Calculations on Rb2Cu2HfS4 [C222] (ε_[001] = -1.5%, uniaxial) with HSE06 yield a wavenumber of the lowest-lying optical phonon at the Brillouin zone centre (negative if imaginary) of 41.48 cm-1.

Calculations on YCdIn2 [C2/m] with LDA yield a DOS within ~0.4 eV of EF of 0.397 states/eV per atom.